KAsF4 (C2) | HSE | calculated band gap 6.22 eV
NaCu4S4 (No. 10) | r²SCAN | density 4.02 g/cm³ | energy above competing phases 51 meV/atom | cohesive energy 3.60 eV/atom | states at Fermi level 0.92 per eV per atom
BaCu6SiP (No. 99) | r²SCAN+rVV10 | net magnetic moment 0.00 μB/atom
YPtSi (No. 187) | r²SCAN | volume 19.9 Å³/atom